Simulation summary

Mg$_2$Ge$_3$O$_8$ (#186)
functional: r2SCAN meta-GGA
volume: 10.3 Å³ per atom

SrThV$_2$O$_8$ (strontium thorium vanadium oxide) (#119)
functional: HSE06 hybrid DFT
volume: 14.8 Å³ per atom

Hf$_2$FeSi$_2$ (hafnium iron silicide) (#12)
functional: r2SCAN meta-GGA
volume: 15.7 Å³ per atom

Ba$_2$Ti$_6$O$_{13}$ (barium titanium oxide) (#12)
functional: r2SCAN meta-GGA
volume: 12.7 Å³ per atom